We ran LDA on a (010)-oriented surface of Cr3VB3C [#38] (film 7.3 angstroms in thickness) (remark: doubtful: it includes the strain energy of another functional's geometry) and found that its specific surface energy is 4.4 J/m^2.
When a (11-20)-oriented surface of BiMn [#194] (film 8.6 angstroms in thickness) is calculated with LDA, the net magnetic moment μ is 1.7 μB per atom.
When a Tl_{K} center in WK2Cl6 [#225] (1 out of 8) is calculated with r2SCAN (remark: doubtful), the mean density of states in a window of roughly ±0.4 eV centred on EF is 0.779 states/eV per atom.
We ran PBE+D3(BJ) on a freestanding sheet of 4H-GaSe (2L) and found that its electron effective mass m* is 0.14 m0.
We ran PBE on the (010) surface of Pd2GeSi [Pmn21] (11.6 Å film) and found that its average distance from each atom to its closest neighbor is 2.487 angstrom, its film thickness measured between the outermost atomic centers is 10.73 angstrom and its shortest interatomic distance is 2.411 angstrom.
When a freestanding sheet of AsSbCl3I3 [#143] (layer number N = 1) is calculated with LDA (remark: doubtful), the EA is 4.3 eV.
We ran PBEsol on a (10-10)-oriented surface of Cr2C [#164] (film 9.7 angstroms in thickness) (remark: doubtful) and found that its mean density of states in a window of roughly ±0.2 eV centred on EF is 0.905 states/eV per atom.
Experiment gives VO2 (P21/c) a work function of 4.81 eV. We ran PBEsol on a (100)-oriented surface of rutile VO2 [#136] (film 11.3 angstroms in thickness) and found that its vacuum work function is 5.8 eV.